ordered In0.6Ga0.4As0.8Sb0.2 (11-20) in R3m, no. 160, 8.5 Å thick film
functional: HISS
EA: 3.70 eV

CrW5B8 in C2, no. 5
functional: PBEsol
theoretical bandgap energy: 0.00 eV